monoclinic Sr2P2Se6 (#14)
functional: r2SCAN+rVV10
electron effective mass m* along a direction tilted 26° from the reciprocal axis a*: 0.62 m0
electron mass 26° off the c-axis: 2.5 m0
electron effective mass along [010]: 3.1 m0

orthorhombic Cs2Ni3Se4 (#69)
functional: r2SCAN+rVV10
electron effective mass along a: 0.73 m0
electron effective mass along [010]: 1.6 m0
electron effective mass along the c axis: 2.2 m0

monoclinic C12H8CdI2N2 (#15)
functional: r2SCAN+rVV10
conduction-band effective mass at 30° from the normal to the (001) plane: 1.4 m0
electron effective mass along [010]: 2.8 m0
me* at 8° from [10−1]: 4.8 m0

monoclinic CaIrVO6 (#15)
functional: DFT-r2SCAN
electron effective mass along [010]: 3.7 m0
conduction-band effective mass at 15° from the normal to the (001) plane: 7.2 m0
me* at 15° from a: 10 m0

monoclinic CsPuCl4 (#14)
functional: r2SCAN+rVV10
electron effective mass along the c axis: 5.2 m0
electron effective mass along [010]: 7.6 m0

monoclinic Na2BiMoF8 (#10)
functional: r2SCAN+U
me* at 9° from a: 0.66 m0
conduction-band effective mass at 9° from the normal to the (001) plane: 0.99 m0
electron effective mass along [010]: 1.1 m0

tetragonal Ca2EuSbBr3 (#123)
functional: r2SCAN+rVV10
effective mass of electrons in the (001) plane: 0.58 m0
electron effective mass along the c axis: 0.29 m0

orthorhombic CoVO4 (#63)
functional: r2SCAN+U
electron effective mass along the c axis: 1.3 m0
electron effective mass along [010]: 2.2 m0
electron effective mass along a: 6.4 m0

rhombohedral CuCoS2 (#166)
functional: DFT-r2SCAN
effective mass of electrons in the (001) plane: 0.56 m0
electron effective mass along the c axis: 0.45 m0

orthorhombic Sr2ScGaSe5 (#36)
functional: r2SCAN+rVV10
electron effective mass along a: 0.19 m0
electron effective mass along the c axis: 0.38 m0
electron effective mass along [010]: 2.3 m0

FrU(PO4)2 (P-3m1)
functional: r2SCAN+U
effective mass of electrons in the (001) plane: 2.7 m0

orthorhombic aluminum monosulfide (#44)
functional: DFT-r2SCAN
electron effective mass along [010]: 0.44 m0
electron effective mass along a: 0.47 m0
electron effective mass along the c axis: 0.71 m0

C2H3N5O2 (P212121)
functional: r2SCAN+rVV10
electron effective mass along a: 8.5 m0
electron effective mass along the c axis: 9.1 m0
electron effective mass along [010]: 27 m0

tetragonal Cu2HgCl4 (#111)
functional: DFT-r2SCAN
effective mass of electrons in the (001) plane: 0.35 m0
electron effective mass along the c axis: 0.42 m0

orthorhombic CsP5 (#26)
functional: r2SCAN+rVV10
electron effective mass along the c axis: 0.55 m0
electron effective mass along a: 1.8 m0
electron effective mass along [010]: 2.5 m0

rhombohedral hafnium selenite (#146)
functional: r2SCAN+rVV10
effective mass of electrons in the (001) plane: 1.3 m0
electron effective mass along the c axis: 1.9 m0

C2H3AgN6O2 (P21/c)
functional: r2SCAN+rVV10
electron effective mass m* along a direction tilted 6° from the reciprocal axis a*: 2.6 m0
electron effective mass along [010]: 2.7 m0
electron mass 6° off the c-axis: 7.0 m0

BaGa2Si2O8 (P21/c)
functional: DFT-r2SCAN
electron mass 21° off the c-axis: 0.46 m0
electron effective mass along [010]: 0.47 m0
electron effective mass m* along a direction tilted 21° from the reciprocal axis a*: 0.49 m0

orthorhombic Ca2MnS3 (#62)
functional: DFT-r2SCAN
electron effective mass along [010]: 0.56 m0
electron effective mass along a: 0.83 m0
electron effective mass along the c axis: 1.3 m0

orthorhombic ZnSn2O2(PO4)2 (#43)
functional: DFT-r2SCAN
electron effective mass along a: 0.41 m0
electron effective mass along [010]: 0.44 m0
electron effective mass along the c axis: 0.45 m0

orthorhombic NaSc2F7 (#65)
functional: DFT-r2SCAN
electron effective mass along the c axis: 1.6 m0
electron effective mass along [010]: 3.7 m0
electron effective mass along a: 9.3 m0

C9H14ClNO4 (P-1)
functional: r2SCAN+rVV10
me* at 6° from a: 3.6 m0
electron effective mass at 2° from the b axis: 5.5 m0

trigonal SrMgBe2H8 (#147)
functional: DFT-r2SCAN
effective mass of electrons in the (001) plane: 0.60 m0
electron effective mass along the c axis: 2.1 m0

monoclinic Tl3Sc2PuS6 (#12)
functional: DFT-r2SCAN
electron effective mass along [010]: 20 m0
me* at 11° from [10−1]: 20 m0
me* at 3° from [101]: 29 m0

monoclinic K3Mn(AsO4)2 (#12)
functional: r2SCAN+U
electron effective mass along [010]: 1.1 m0

rhombohedral TlPt2S3 (#166)
functional: r2SCAN+rVV10
effective mass of electrons in the (001) plane: 0.41 m0
electron effective mass along the c axis: 0.74 m0

orthorhombic LiHF (#69)
functional: r2SCAN+rVV10
electron effective mass along a: 0.55 m0
electron effective mass along [010]: 0.69 m0

triclinic PdSeBr2 (#2)
functional: r2SCAN+rVV10
effective mass of electrons (20° from the normal to the a–c plane): 0.45 m0
electron mass 16° off the c-axis: 0.96 m0
me* at 16° from a: 1.1 m0

RbLaCdTe3 (Cmcm)
functional: r2SCAN+rVV10
electron effective mass along a: 0.35 m0
electron effective mass along the c axis: 0.88 m0
electron effective mass along [010]: 1.0 m0

orthorhombic Ce3NbO7 (#63)
functional: r2SCAN+U
electron effective mass along the c axis: 0.73 m0
electron effective mass along [010]: 2.1 m0
electron effective mass along a: 3.8 m0

monoclinic RbAuUSe2S (#12)
functional: r2SCAN+rVV10
electron effective mass along [010]: 6.0 m0

tetragonal ordered Ba0.5Ca0.5F2 (#123)
functional: DFT-r2SCAN
effective mass of electrons in the (001) plane: 0.62 m0
electron effective mass along the c axis: 0.87 m0